hydroxylated α-cristobalite SiO2(101) (single silanols, 4.9 OH/nm²), band of the Si-O stretch of OH bonded to Si (mixed with the motion of the slab's own bonds; bend of OH bonded to Si; the higher in wavenumber of 2 such; 7 modes per cell) at the reacting site before the step Zr-O-H* + HfCl4 → Zr-O-HfCl3* + HCl (earlier: ZrCl4 binds at O-H and loses Cl as HCl, then H2O replaces the grafted group's Cl with OH, releasing HCl (three times)), slab model with a cell area of 1.6 nm² | rev-vdW-DF2 (remark: not checked against measurements) | IR intensity per cell with the field normal to the surface 470 km/mol
A-La2O3, Fe_La center, charge +3, spin 2, about C1 symmetry, nucleus: O with 1 Fe at 1.73 Å and 3 La at 2.65 to 2.79 Å, 1.73 Å from the atom with the most spin | r2SCAN on HSE06 geometries (remark: this charge is never the stable one; a lower, rearranged state exists) | spin density integrated over the atom's Voronoi cell 0.179 electrons
indium phosphide InP, Ni_In center, energetically preferred configuration in each charge state | HSE06 hybrid DFT | triply degenerate eigenvalue of the elastic dipole tensor (q = 0, > 0 for dilatation of the crystal) -8.0 eV
adsorbate-free Mo (110) facet, surface Mo atom (bonded to H and 10 Mo, and to Si of the adsorbate; level with the adsorbate-free surface's top heavy atom; one of 2 alike) beside intact adsorbed SiH3, 0.89 nm⁻² coverage | r2SCAN on r2SCAN+rVV10 geometries (remark: at best metastable, as a reacted form is lower) | Bader charge on Mo in the ground state 0.13 e | Q_Bader of Mo (final state, incl. core-hole charge) -0.35 e
surface reaction Si2H6(ads) → SiH3SiH2(ads) + H(ads) on Co/Si-terminated CoSi(100) initially covered with CH2CHCH2 at 3.4 per nm², periodic surface cell of 1.17 square nanometres | optB88-vdW//rev-vdW-DF2 (remark: the same calculation in rev-vdW-DF2 missed its lab check on clean surfaces' barriers; the layer rearranges into a higher form than its reference, and a lower one may exist; an adsorbed state may be short-lived; it may split as it lands) | activation energy (Ea) relative to the adsorbed reactant state 0.12 eV
amorphous In-Ga-Zn oxide (In:Ga:Zn = 2:1:3), Zn atom (bonded to 3 O; to 4 O without the defect; 2.70 Å from the defect) at interstitial H (charge -1; as a hydroxyl; nearest metals Zn at 2.5 Å, Ga at 2.7 Å, Zn at 2.7 Å, In at 2.9 Å and In at 2.9 Å) | LAK on r2SCAN geometries (remark: such values missed their lab check; a learned potential made the glass; it may ionize in a larger cell; metals trap two of the electrons, and in HSE06 such forms are almost never as stable as charge +1; includes a lasting rearrangement of the glass) | ⁶⁷Zn quadrupole coupling constant (C_Q) -22.6 MHz
dissociation of adsorbed Si2H6 into 2 SiH3* on Si-terminated tetragonal MoSi2(112) precovered with 16.9 F atoms nm⁻², periodic surface cell of 1.24 square nanometres | optB88-vdW//rev-vdW-DF2 (remark: the same calculation in rev-vdW-DF2 missed its lab check on clean surfaces' barriers; the surface itself rearranges; the layer rearranges into a higher form than its reference, and a lower one may exist; the layer has a lower arrangement that the search missed; may include a further rebuilding of the surface; only an estimate, as no saddle converged) | reverse activation barrier from the separately adsorbed products 2.91 eV
V_O+Cl near the SiO2-on-Si3N4 interface, in the amorphous Si3N4, 0.2 Å away from interface 1 | TASK (remark: one site in one model; the defect moves or rebonds away from this site; the same calculation in HSE06 missed its lab check) | Et − Ev (+1/-1), a-Si3N4 1.42 eV
amorphous Ga-Zn mixed oxide with a molar Ga-to-Zn ratio of 1:5, O atom (bonded to 1 Ga and 3 Zn at 1.89 to 2.01 Å), quenched structure 5, no defects | r2SCAN meta-GGA (remark: such values missed their lab check; a learned potential made the glass) | oxygen-17 quadrupolar coupling C_Q 2.80 MHz | asymmetry ηQ of the quadrupole coupling tensor 0.69
cleavage reaction N2H4(a) → 2 NH2(a) on the CH2CHCH2-covered Ru(0001) facet (2.9 CH2CHCH2 per square nanometre), periodic surface cell of 1.02 square nanometres | r2SCAN+rVV10//rev-vdW-DF2 (remark: the same calculation in rev-vdW-DF2 missed its lab check on clean surfaces' barriers; any barrier to entering the layer is left out) | transition-state energy referenced to the vapor-phase reactant -0.95 eV
RhSi [Pnma], Cl trapped at a vacancy of Rh, Cl next to 4 Si and 1 Rh, including the vacancy's formation, Cl taken from Cl2 gas, removed Rh referred to the pure element | RPBE on rescaled r2SCAN geometries (remark: not checked against measurements) | solution energy E_sol excluding zero-point energy 4.24 eV | heat of solution with the ZPE correction calculated in r2SCAN 4.27 eV
W [Im-3m], solute In on the (110) surface, unreconstructed, with the step along [1-11], on the vicinal (5 4 -1) surface with terraces 11.6 Å wide, one In per 8.2 Å of step, with In in place of a top-layer W atom in the terrace's middle | DFT (PBEsol) (remark: converged only to about 0.04 eV) | work-function shift Δφ with respect to the clean surface -0.06 eV
cadmium-doped InSb (F-43m) with a dopant concentration of 2.3×10²⁰ atoms/cm³ (1.56% of the indium replaced), periodic dopant array, charge state q = 0, cell fixed to the undoped r2SCAN+rVV10 lattice, no SOC | LAK on r2SCAN geometries (remark: not checked against measurements) | band velocity at the Fermi surface normalized to the undoped band's (corrected for the dopant array's band folding) 0.98 | unfolded spectral weight at the Fermi level 96 % | fraction of the band's weight on cadmium at the Fermi surface 1.0 % | pre-doping band weight on the replaced atom at EF 0.3 %
amorphous phase of In-Ga-Zn-O with 2:3:1 cation stoichiometry, O atom (bonded to 3 In and 1 Zn; 3.34 Å from the defect) at an O vacancy with one H 2.6 Å away (charge -1; as H on metal; the missing O was bonded to 3 In; the metals nearest to the vacant site are In at 1.5 Å, In at 2.0 Å, In at 2.3 Å, Ga at 3.1 Å and Zn at 3.2 Å) | r2SCAN meta-GGA (remark: not checked against measurements; a learned potential made the glass; metals trap two of the electrons, and in HSE06 such forms are almost never as stable as charge +1; without the cell's charged background, about 0.2 eV higher per unit of positive charge; with the core hole its sign may differ) | initial-state contribution to the O 1s binding energy shift from the average over O atoms in the defect-free film -0.04 eV | defect-induced initial-state shift in the O 1s binding energy of the same atom -0.10 eV
Os [#194], freestanding (0001) thin film (t = 0.65 nm), 3 atomic layers thick, top surface covered by an ordered oxygen overlayer at 7.7 atoms nm⁻², T = 300 K, current ∥ [1-100] | PBEsol + non-self-consistent spin-orbit coupling on rescaled r2SCAN geometries (remark: not checked against measurements) | ballistic conductance per unit width for a Fermi level shift of -0.2 eV 9.30 G₀/nm | ballistic conductance per unit width for a Fermi level shift of -0.1 eV 8.88 G₀/nm | ballistic conductance per unit width for a Fermi level shift of +0.1 eV 9.07 G₀/nm | ballistic conductance per unit width for a Fermi level shift of +0.2 eV 8.73 G₀/nm
clean cubic TaN(100) in a distorted geometry, Cl atom (bonded to B, and to Ta of the surface; one of 2 alike) of intact adsorbed BCl3, 0.65 nm⁻² coverage | PBEsol ΔSCF on r2SCAN+rVV10 geometries (remark: not checked against measurements; the thin slab distorts; the surface is metastable, as it has a lower form; the slab is probably too thin, so it may be 0.4 eV off; a bond of the surface opens) | BE(Cl 2p3/2) + Φ(adsorbate-free surface) − BE(Cl 2p3/2, Cl bonded to B in BCl3 gas) -3.04 eV